Computed values

formula & space group & method & result & measured \\
\hline
HfCoSi & Pnma & DFT-r2SCAN & density ρ 10.25 g/cm3; formation energy with respect to competing phases -50 meV atom⁻¹; E_coh 6.06 eV per atom; N(E_F) 0.40 per eV per atom & - \\
Mn5C2 & C2/c & DFT-r2SCAN & density ρ 6.85 g/cm3; E_coh 4.48 eV per atom; N(E_F) 0.369 per eV per atom & density = 7.36 g/cm³ (X-ray) \\
CuSi2P3 & Cc & DFT-r2SCAN & density ρ 3.30 g/cm3; formation energy with respect to competing phases -100 meV atom⁻¹; E_coh 4.17 eV per atom & - \\
Sr7ZnSn8O24 & P-4m2 & r2SCANh & density ρ 6.49 g/cm3; formation energy with respect to competing phases 34 meV atom⁻¹ & - \\
Ti2CuZnSi2 & Pmn2_1 & DFT-r2SCAN & density ρ 5.55 g/cm3; E_coh 4.51 eV per atom; N(E_F) 0.458 per eV per atom & - \\
silica (SiO2) & I-43m & DFT-r2SCAN & density ρ 1.77 g/cm3; formation energy with respect to competing phases 16 meV atom⁻¹; E_coh 6.46 eV per atom & SiO2 (amorphous, silica glass): density = 2.21 g/cm³; SiO2 (phase not stated): cohesive energy = 433 kcal/mol \\
Ra2Hf6N9 & P-31m & DFT-r2SCAN & density ρ 10.66 g/cm3; formation energy with respect to competing phases 20 meV atom⁻¹; E_coh 6.62 eV per atom; N(E_F) 0.10 per eV per atom & - \\
Cu9Al & Amm2 & DFT-r2SCAN & density ρ 8.47 g/cm3; formation energy with respect to competing phases 38 meV atom⁻¹; E_coh 3.91 eV per atom; N(E_F) 0.28 per eV per atom & - \\
calcium orthotellurate (Ca3TeO6) & P-31c & DFT-r2SCAN & density ρ 3.97 g/cm3; formation energy with respect to competing phases 26 meV atom⁻¹; E_coh 5.15 eV per atom & - \\
Tc3P & C2/m & DFT-r2SCAN & density ρ 10.15 g/cm3; E_coh 5.88 eV per atom; N(E_F) 0.559 per eV per atom & - \\
Ac2S3 & Pnma & DFT-r2SCAN & density ρ 6.54 g/cm3; formation energy with respect to competing phases -76 meV atom⁻¹; E_coh 5.72 eV per atom & Ac2S3 (cubic Ce2S3 type, I-43d): density = 6.75 g/cm³ (X-ray density from lattice constants, X-ray diffraction) \\
Ba5Mo3S11 & Aem2 & r2SCAN+rVV10 & density ρ 4.47 g/cm3; formation energy with respect to competing phases 51 meV atom⁻¹; E_coh 5.02 eV per atom & - \\
W2ReSi6 & Fmmm & DFT-r2SCAN & density ρ 10.04 g/cm3; formation energy with respect to competing phases 58 meV atom⁻¹; E_coh 6.00 eV per atom; N(E_F) 0.24 per eV per atom & - \\
Nb2NSe2 & R-3m & r2SCAN+rVV10 & density ρ 7.03 g/cm3; formation energy with respect to competing phases 97 meV atom⁻¹; E_coh 5.82 eV per atom; N(E_F) 0.58 per eV per atom & - \\
trirutile Ta2VO6 & - & r2SCAN+rVV10 & density ρ 8.21 g/cm3; formation energy with respect to competing phases -43 meV atom⁻¹; E_coh 7.32 eV per atom & - \\
Ba6Hf3O10(O2)2 & C2/c & r2SCAN+rVV10 & density ρ 7.37 g/cm3; formation energy with respect to competing phases 7 meV atom⁻¹; E_coh 6.43 eV per atom & - \\
Fe3GaB2 & P6/mmm & DFT-r2SCAN & density ρ 6.69 g/cm3; formation energy with respect to competing phases 340 meV atom⁻¹; E_coh 4.75 eV per atom; N(E_F) 0.28 per eV per atom & - \\
HgSb2O6 & P-31m & DFT-r2SCAN & density ρ 7.50 g/cm3; formation energy with respect to competing phases -11 meV atom⁻¹; E_coh 3.79 eV per atom & - \\
NiIr & I4_1/amd & DFT-r2SCAN & density ρ 16.83 g/cm3; formation energy with respect to competing phases -16 meV atom⁻¹; E_coh 5.91 eV per atom; N(E_F) 0.98 per eV per atom & - \\
TiInB & P-6m2 & DFT-PBEsol & density ρ 6.60 g/cm3; formation energy with respect to competing phases 56 meV atom⁻¹; N(E_F) 0.52 per eV per atom & - \\
Gd4Bi2O & Pmmn & r2SCAN+rVV10 & density ρ 9.80 g/cm3; formation energy with respect to competing phases 113 meV atom⁻¹; E_coh 5.07 eV per atom; N(E_F) 0.31 per eV per atom & - \\
InGaF4 & Pnma & DFT-r2SCAN & density ρ 4.81 g/cm3; E_coh 4.01 eV per atom & - \\
ReRuAlSi2 & P3m1 & DFT-r2SCAN & density ρ 8.37 g/cm3; formation energy with respect to competing phases 440 meV atom⁻¹; E_coh 5.53 eV per atom; N(E_F) 0.36 per eV per atom & - \\
HgCdZn2Te4 & I-4 & r2SCAN+rVV10 & density ρ 6.36 g/cm3; formation energy with respect to competing phases 4 meV atom⁻¹; E_coh 2.36 eV per atom & - \\
La4FeIr5 & Pmna & DFT-r2SCAN & density ρ 11.99 g/cm3; formation energy with respect to competing phases 63 meV atom⁻¹; E_coh 6.25 eV per atom; N(E_F) 0.78 per eV per atom & - \\
Cd2(SH)SBr & P2_1/m & r2SCAN+rVV10 & density ρ 4.21 g/cm3; formation energy with respect to competing phases 32 meV atom⁻¹; E_coh 2.76 eV per atom & - \\
Ni5SiBi & Cmcm & DFT (LDA) & density ρ 9.65 g/cm3; N(E_F) 0.80 per eV per atom & - \\
monoclinic sodium hexafluoroscandate & - & DFT-r2SCAN & density ρ 2.96 g/cm3; formation energy with respect to competing phases -19 meV atom⁻¹; E_coh 4.77 eV per atom & density = 2.87 g/cm³ (β, X-ray density, X-ray diffraction) \\
Bi15SbO8F32 & P1 & r2SCAN+rVV10 & density ρ 8.68 g/cm3; E_coh 4.04 eV per atom & - \\
LaPd6Ag & P4/mmm & DFT-r2SCAN & density ρ 10.81 g/cm3; formation energy with respect to competing phases 54 meV atom⁻¹; E_coh 4.34 eV per atom; N(E_F) 0.70 per eV per atom & - \\
Ta2Mo16H3Te24 & P-1 & DFT-r2SCAN & density ρ 7.39 g/cm3; formation energy with respect to competing phases 22 meV atom⁻¹; E_coh 4.02 eV per atom; N(E_F) 0.49 per eV per atom & - \\
CsRbBa3Mo3Re2O20 & C2 & DFT-r2SCAN & density ρ 4.89 g/cm3; formation energy with respect to competing phases 25 meV atom⁻¹; E_coh 5.66 eV per atom & - \\